Calculated properties

At the HSE06-D3//r²SCAN+rVV10 level, acetic acid adsorbed on hydroxylated MgO(111), with 13.1 bridging OH per nm² (intact molecule, surface coverage 1.09 nm^-2) (remark: not checked against measurements) shows an adsorption energy (negative if bound) of -0.90 eV.
At the HSE06 level, the Ir_{Ge} defect in rutile GeO₂ (charge 0, spin 1/2, about D2h symmetry, nucleus: Ge with 6 O at 1.86 to 1.91 Å, 3.46 Å from the atom with the most spin, mean of 4 alike) (remark: the isotropic part lacks core polarization) shows a principal ⁷³Ge hyperfine value (smallest in size) of 1.95 MHz, a principal ⁷³Ge hyperfine value (middle in size) of 1.97 MHz and a principal ⁷³Ge hyperfine value (largest in size) of 2.03 MHz.
According to RPBE, H₂O₂ on an otherwise clean Pt(111) surface (coverage 0.94 per nm², reacted: split into 2 × OH (on Pt), 1 O-O bond opened) (remark: the same calculation in r2SCAN+rVV10 missed its lab check; other products may be lower) has a reactive adsorption energy from the gas (negative if exothermic) of -1.73 eV.
At the rev-vdW-DF2 on r²SCAN+rVV10 geometries level, the reaction Si-Si + HBr → Si-Br + H-Si of one molecule with one Si-Si bond in a-Si:H supercell of composition H₁₂Si₁₀₈ (hydrogen atomic fraction 10%) (at one 2.43 Å bond picked for a low product, with the attacked Si bonded to 4 Si, and the leaving Si to 4 Si at angles of 62°, 91° and 119° to the bond) (remark: the same calculation in r2SCAN+rVV10 missed its lab check on reaction energies; a learned potential made the glass; some cells of the glass have a lower form; the molecule falls apart with no barrier) shows a reaction energy (from the free gas and the empty glass, negative if favourable) of -1.55 eV.
At the rev-vdW-DF2 level, the Rh(C₂H₄)₂(acetylacetonato) complex on Rh(211) pre-dosed with 5.6 CH₃ per nm² (1.78 nm² cell, acac: acetylacetonate) shows a shortest bond from adsorbate Rh to surface Rh of 3.03 Å, a shortest bond from adsorbate O to surface Rh of 2.15 Å, a shortest bond from adsorbate C to surface Rh of 2.21 Å, a longest Rh-C bond length within the adsorbate of 2.15 Å, a longest C-C bond length within the adsorbate of 1.51 Å and a longest Rh-O bond length within the adsorbate of 2.15 Å.
At the ωB97M(2) with measured sublimation enthalpies level, the reaction Cu(P(CH3)3)Cp(g) + 1/2 HCHO(g) → Cu(s) + CpH(g) + P(CH3)3(g) + 1/2 CO(g) (remark: the same calculation in ωB97M-V missed its lab check) shows a reaction enthalpy at 298 K of 0.28 eV.
At the PBEsol on HSE06 geometries level, the Mn_{Si} defect in 3C-SiC [No. 216] (3C polytype, charge -2, spin 5/2, about Td symmetry, nucleus: C with 4 Si at 1.87 to 1.90 Å, 4.78 Å from the atom with the most spin, mean of 12 alike) shows an isotropic ¹³C hyperfine coupling a of 4.30 MHz, an axial ¹³C hyperfine coupling b (A∥ = a + 2b) of 0.25 MHz and a net spin on the atom (in its Voronoi cell) of 0.010 electrons.
According to DD-PBE0 on HSE06 geometries, the (Nb_{Hf} + La_{Hf}) complex in monoclinic HfO₂ [No. 14] (charge +2, spin 1, about C1 symmetry, nucleus: Hf with 7 O at 2.00 to 2.42 Å, 7.44 Å from the atom with the most spin) (remark: the isotropic part lacks core polarization) has an isotropic ¹⁷⁷Hf hyperfine coupling a of -12.0 MHz and an axial ¹⁷⁷Hf hyperfine coupling b (A∥ = a + 2b) of 0.52 MHz.
At the PBEsol ΔSCF on r²SCAN+rVV10 geometries level, a surface Al atom (bonded to 3 N; 2.8 Å below the adsorbate-free surface's top heavy atom) beside intact adsorbed BF3 on bare AlN(10-10) (coverage 1.08 per nm²) (remark: its lab check passed, but had no case like this; its calibration, in a metal, may not carry over; at best metastable, as a reacted form is lower; a bond of the surface opens) shows a core-level Al 2p3/2 binding energy (from the vacuum level of the adsorbate-free surface, calibrated to one measured line) of 78.49 eV.
At the rev-vdW-DF2//r²SCAN+rVV10 level, the reaction O-H* + SiCl4 → O-SiCl3* + HCl (first ligand exchange) on hydroxylated β-Ga₂O₃(010) with 5.8 terminal OH nm⁻² plus 5.8 bridging OH nm⁻² (calculated in a cell of 1.37 square nanometers) (remark: not checked against measurements) shows a reaction energy (from the separated reactants to the separated products) of -0.59 eV, a reaction energy (from the separated reactants to the separated products, at the best site found) of -0.66 eV, a reaction energy (from the separated reactants to the adsorbed products, before desorption) of -0.97 eV and a desorption energy of the gaseous product of 0.39 eV.
At the r²SCAN+rVV10 level, a gain peak (mostly the antisymmetric deformation of CH3 bonded to N) in the infrared difference spectrum (after less before, reacting groups only, field normal to the surface, 20 cm-1 line width) of the step O-SiMe3* + Sn(NMe2)4 → O-Sn(NMe2)3* + SiMe3(NMe2) (earlier: SiMe3(NMe2) binds at O-H and loses NMe2 as HNMe2) on α-cristobalite SiO₂(101) with a single-silanol density of 4.9 nm⁻² (cell covering 1.6 square nanometres) (remark: not checked against measurements; the product may have lower forms) shows an infrared intensity gained (per cell, as that of one line of the same height) of 20 km/mol.
According to DD-PBE0 on HSE06 geometries, the (V_{Al} + Ca_{Al}) complex in α-Al₂O₃ (charge -3, spin 1/2, about C1 symmetry, nucleus: Al with 6 O at 1.79 to 1.99 Å, 1.79 Å from the atom with the most spin) has a quadrupole coupling eQVzz/h of ²⁷Al of -6.66 MHz and a net spin on the atom (in its Voronoi cell) of -0.002 electrons.
At the r²SCAN+rVV10 level, a tetragonal P4mm PbZr₀.₅Ti₀.₅O₃(001) ferroelectric capacitor with Au(001) electrodes under short-circuit boundary conditions (16 cation planes thick, ending in (Zr,Ti)O2 below and PbO above, ordered alloy, fcc Au strained to fit the film, abrupt single-domain model, polarized away from the top interface, at the interface that the polarization points toward) (remark: not checked against measurements) shows a distance from the film's outermost cations to the electrode's first plane of 2.42 Å, a buckling of the electrode's first plane of 0.02 Å, a Bader charge of the nearer half of the electrode of -2.29 e/nm², a mean Bader charge of the film's outermost O of -1.24 e and a greatest height of the film's O beyond its outermost cations of -0.36 Å.
According to PBEsol, Al on Ca's site next to a vacancy of Ca in CaF2 [Fm-3m] (in the lowest form on its migration path) (remark: a rival form or path lies close; not checked against measurements) has a relaxation volume (charge -1, Fermi level at the valence band top) of 9.6 Å³ and a relaxation volume (charge -1, Fermi level at the conduction band bottom) of -1.2 Å³.
At the PBEsol level, interstitial fluorine at the prism-plane ⟨a⟩-type edge dislocation in Zr [No. 194] (b = 1/3⟨11-20⟩, line direction [0001], slip plane (11̄00), one defect per 10.2 Å of dislocation line) shows a distance from F to its nearest atom (at the core) of 2.33 Å, a Löwdin charge of F (at the core) of -0.36 e, a distance of its best site from the core's centre of 4.0 Å and an excess Voronoi volume of its best site in the clean core of 3.5 %.
At the HSE06 at r²SCAN's lattice level, C on B's site next to Si on B's site in BN [F-43m] (charge 0, Cs symmetry) shows a mean distance from C to 3 N neighbours (for the defect's C) of 1.493 Å and a mean distance from Si to 3 N neighbours (for the defect's Si) of 1.696 Å.
At the LDA on r²SCAN+rVV10 geometries level, substitutional F on the N site at the 180° domain wall lying in the (213̄0) plane of wurtzite GaN (kinked IDB*, kink spacing 2½ cells, migrating by kink motion, charge state +2, one defect per 87 Å² of wall) (remark: not checked against measurements) shows a barrier for the same area of wall without the defect of 1.146 eV.
According to HSE06, nitrogen vacancy near the a-Al₂O₃/a-Si₃N₄ interface (d = 5.2 Å from interface 2 into a-Si₃N₄, local coordination 3 × Si) (remark: one site in one model; a metastable level; this method missed its lab check) has a transition level above valence band of amorphous Al2O3 (+1/0) of 4.62 eV, a transition level below conduction band of amorphous Al2O3 (+1/0) of 0.82 eV, a transition level above valence band of amorphous Si3N4 (0/-1) of 2.15 eV, a transition level below conduction band of amorphous Si3N4 (0/-1) of 2.30 eV, a transition level above valence band of amorphous Al2O3 (0/-1) of 4.27 eV and a transition level below conduction band of amorphous Al2O3 (0/-1) of 1.17 eV.
According to r2SCAN, VN [No. 225] (under [110] uniaxial tensile stress) (remark: in r2SCAN the structure is unstable, or nearly so, even before it's strained) has a volume change (at 1% tensile strain) of 0.4 %, a volume change (at 2.5% tensile strain) of 1.0 %, a volume change (at 5% tensile strain) of 1.8 %, a volume change (at 7.5% tensile strain) of 2.2 %, a volume change (at 10% tensile strain) of 2.7 % and a volume change (at 12.5% tensile strain) of 3.4 %.
At the r²SCAN on r²SCAN+rVV10 geometries level, a surface Zr atom (bonded to 6 O, and to O of the adsorbate; 1.1 Å below the adsorbate-free surface's top heavy atom) beside the adsorbed product of the step O-Hf(C5H5)(NMe2)2* + H2O → O-Hf(C5H5)(NMe2)(OH)* + HNMe2 (earlier: HfCp(NMe2)3 binds at O-H and loses NMe2 as HNMe2) on OH-terminated m-ZrO₂(001) (7.5 bridging OH nm⁻²) (surface concentration Γ = 0.93 nm⁻²) (remark: the product may have lower forms; less sure, as electrons probably drifted into a level that the hole pulls down) shows a Bader charge of Zr (with the core hole, counting its charge) of 2.70 e.
According to rev-vdW-DF2, the reaction SiH3N(CH3)2* → N(CH3)2* + SiH3* on Si-terminated PtSi(011) (axes b < a < c) precovered with 5.1 F per nm² (1.58 nm² of surface per periodic cell) (remark: this method missed its lab check on clean surfaces' barriers; the surface itself rearranges; the layer rearranges into a higher form than its reference, and a lower one may exist; it binds differently on the clean surface) has an energy of the transition state less that on the clean surface, both relative to the gas of 1.12 eV.
According to ωB97X-D3(BJ), the gas-phase CrO₂Cl₂ + CH₃ → CrO₂Cl + CH₃Cl abstraction transition state (on the doublet surface) has a magnitude of the imaginary frequency of 358 cm-1, a total Hirshfeld charge on the first reactant's atoms of -0.07 e and a net spin population on the first reactant's atoms of 0.19.
At the r²SCAN ΔSCF on r²SCAN+rVV10 geometries level, a C atom (in C3H9Pt; bonded to 3 H and Pt) of reacted Pt(MeCp)Me3 (split into C3H9Pt (on Si and Ti) and C6H7 (on Ti)) on pristine (001) facet of C54-type TiSi₂ (surface concentration Γ = 0.64 nm⁻²) (remark: not checked against measurements; the thin slab distorts; the surface is metastable, as it has a lower form; other products may be lower) shows an initial-state part of the C 1s shift (relative to C bonded to 3 H and Pt in gaseous Pt(MeCp)Me3, after adding the adsorbate-free surface's work function) of 0.19 eV.
According to ωB97X-D3(BJ), the transition state of the gas-phase reaction Ru(dmbd)(CO)2 + Si(CH3)(OSiH3)3 → Ru(Si(OSiH3)3)(dmbd)(CH3)(CO)2 (singlet path; second reactant: a molecular model of a methyl; surface modeled: a low-k organosilicate; dmbd: 2,3-dimethylbutadiene) has a magnitude of the imaginary frequency of 164 cm-1 and a total Hirshfeld charge on the first reactant's atoms of 0.18 e.
According to harmonic transition-state theory on RPBE//rev-vdW-DF2, CoH(PF₃)₃* → Co(PF₃)₃* + H* on Co/Si-terminated CoSi₂(110) has a log10 of the forward rate constant in s⁻¹ (200 °C) of 10.9, a log10 of the forward rate constant in s⁻¹ (300 °C) of 11.4, a log10 of the forward rate constant in s⁻¹ (400 °C) of 11.8 and a log10 of the backward rate constant in s⁻¹ (300 °C, per site at unit coverages) of 8.8.
According to r2SCAN, an O atom (bonded to 1 In and 2 Ga; 2.77 Å from the defect) at an O vacancy holding two H (charge 0; as two H on metals; the missing O was bonded to 2 Ga and 1 Zn; nearest metals Ga at 1.6 Å, Ga at 2.1 Å, Zn at 2.1 Å, Ga at 3.2 Å and In at 3.5 Å) in amorphous InGaZnO_x (In/Ga/Zn molar ratio 10/1/1) (remark: such values missed their lab check; a learned potential made the glass; includes a lasting rearrangement of the glass) has a quadrupole coupling C_Q of ¹⁷O of 6.36 MHz and a field-gradient asymmetry η of 0.03.
At the PBE0-D3(BJ)/SMD//B3LYP-D4 level, aqueous F⁻-induced Si–Si bond cleavage in SiH₃–SiH₃, a cluster model for silicon (associative pathway, 6 additional explicit waters, etchant concentration 1 mol/L) (remark: this method missed its lab check) shows a Gibbs energy of the reactant complex relative to the separated reactants (25 °C) of 22.1 kJ/mol, a Gibbs energy of the first transition state relative to the separated reactants (Si-F forms, 25 °C) of 60.9 kJ/mol, a Gibbs energy of the first intermediate relative to the separated reactants (adduct, 25 °C) of 52.9 kJ/mol, a Gibbs energy of the second intermediate relative to the separated reactants (with the bond broken and a new group on the center, 25 °C) of 89.2 kJ/mol, a Gibbs energy of the third intermediate relative to the separated reactants (with the bond broken and a new group on the center, 25 °C) of 86.3 kJ/mol and a Gibbs energy of the product complex relative to the separated reactants (25 °C) of -24.6 kJ/mol.
At the RPBE-D3//r²SCAN+rVV10 level, NF3 adsorbed on Si(100)-(2×1), with one F on each dimer atom (coverage 0.85 per nm², intact) (remark: not checked against measurements; at best metastable, as a reacted form is lower in r2SCAN+rVV10) shows an adsorption energy (negative if bound) of -0.04 eV.
At the PBEsol ΔSCF on HSE06 geometries level, the mean line of the regular Hf atoms inside the amorphous HfO2 in a stack of La-doped HfO₂/SiO₂ bilayer on the Si(001) substrate (remark: one small model of the interface) shows a difference of the Hf 4f binding energy from that of gaseous HfF4 (the solid's counted from the valence band maximum of Si, and the gas's from the vacuum level) of -8.57 eV.
At the G0W0@ωB97X-D3(BJ)//ωB97X-D3(BJ) level, gaseous MoCl2Br (name: bromodichloromolybdenum) (remark: not checked against measurements) shows a binding energy of occupied level 13 (counted from the highest, with levels of like energy grouped) of 14.0 eV, a binding energy of occupied level 14 (counted from the highest, with levels of like energy grouped) of 24.3 eV and a binding energy of occupied level 15 (counted from the highest, with levels of like energy grouped) of 25.0 eV.
According to HSE06 on r²SCAN geometries, an O atom (bonded to 2 Ga and 2 Zn; 3.49 Å from the defect) at an O vacancy holding two H (charge +2; as one H on metal and a hydroxyl; the missing O was bonded to 2 Ga and 2 Zn; nearest metals Ga at 1.7 Å, Ga at 2.3 Å, Zn at 2.4 Å, Zn at 2.5 Å and Ga at 3.5 Å) in amorphous Ga-Zn oxide (Ga:Zn = 2:1) (remark: such values missed their lab check; a learned potential made the glass) has a quadrupole coupling C_Q of ¹⁷O of 3.66 MHz.
At the r²SCAN+rVV10 level, a surface O atom (bonded to H and 2 Ti; level with the adsorbate-free surface's top heavy atom) beside the adsorbed product of the step MeOH → OMe* + H* (MeOH dissociates at a bond to H) on bare rutile-phase TiO₂ (110) substrate (surface concentration Γ = 0.87 nm⁻²) (remark: the product may have lower forms) shows a bond length O-H of 0.97 Å and a bond length O-Ti of 2.02 Å.